Calculated properties

1. In<sub>2</sub>GaAlS<sub>6</sub> (indium gallium aluminum sulfide) (No. 146): PBEsol ρ 4.376 g/cm³, mean nearest-neighbour (NN) spacing 2.444 Å, unit-cell parameter a 6.339 Å, unit cell dimension c 16.97 Å, d<sub>avg</sub> (S site to first-shell neighbours) 2.480 Å
2. Lu2MnGeTe5 (P3m1): rev-vdW-DF2 ρ 7.014 g/cm³, mean nearest-neighbour (NN) spacing 2.930 Å, unit-cell parameter a 4.214 Å, unit cell dimension c 17.18 Å, average of the 6 shortest interatomic distances from the Lu site 3.032 Å